In the lab, C (diamond, Fd-3m) shows a bulk modulus of 442 GPa. At the SevenNet-0 (machine-learned potential) level, C (P4₃2₁2) shows a compression modulus of 529 GPa.
According to BEEF-vdW, Ta3V2CN4 (P3m1) has a density of states within about 0.2 eV of the Fermi energy of 0.374 states/eV per atom.
According to HSE06, CsGeS3 (P-1) has a calculated band gap of 2.60 eV.
At the r²SCANh level, Li2MnSiSe4 (I-42m) (+2.25% biaxial strain in the (001) plane, other dimensions held) shows a calculated band gap of 2.92 eV.
At the DD-r²SCANH level, Ca₂CPNIBr (Pm) shows a calculated lowest direct band-gap energy E_dir of 4.573 eV.
According to MACE-MPA-0 (machine-learned potential), Ni₅Au₃ (I4̄m2) has an isotropic shear modulus μ (Hill approximation) of 54.94 GPa, an E_Hill of 147.9 GPa, a second-order elastic constant C11 of 197.5 GPa, a second-order elastic constant C12 of 146.9 GPa, a second-order elastic constant C13 of 134.6 GPa and a second-order elastic constant C33 of 214.1 GPa.
According to HSE06, GaNi₉Sc₂ (P4/mmm) has a density of states within about 0.4 eV of the Fermi energy of 0.304 states/eV per atom, a near-EF spin polarization of -46.19 % and a largest on-site spin moment of 0.629 μB.
At the HSE06+D3 level, C₂H₉N₄O₄Sb (Cc) shows a calculated band gap of 4.83 eV.
At the vdW-DF3-opt2 level, gray As (R3̄m) shows a wavenumber of the lowest-lying optical phonon at the Brillouin zone centre (negative if imaginary) of 175.2 cm-1.
At the PBEsol level, Zn₂Zr₅Hf₃ (Amm2) shows a crystal density of 9.156 g cm⁻³, an average nearest-neighbor distance of 2.965 angstrom, a unit cell dimension a of 4.479 angstrom, a unit cell dimension b of 4.479 angstrom and an average nearest-neighbor distance at the 12-coordinate Zr site of 3.108 angstrom.
According to PBEsol, U2Hf (P6/mmm) has a volume of 19.6 A^3/atom.
At the r2SCAN level, TaSn2S2Se4 (Cm) shows a density of states within about 0.2 eV of the Fermi energy of 0.204 states/eV per atom.